DFT results

Calculations on a (110)-oriented film of lithium aluminum fluoride (LiAlF4) (with a thickness of about 9 Å) with r2SCAN yield an electron affinity (EA) of 2.6 eV.